According to rev-vdW-DF2//r²SCAN+rVV10, trimethoxy(phenyl)silane adsorbed on amorphous SiO<sub>2</sub> with a methylated surface, used as a model of SiOCH, having 2.8 Si-CH<sub>3</sub> and 1.4 OH per square nanometer (lateral cell area: 1.45 nm²) (remark: not checked against measurements; one patch of a glass that a learned potential made; the slab may have a lower form) has a molecular ΔE<sub>ads</sub> (negative for binding) of -1.05 eV.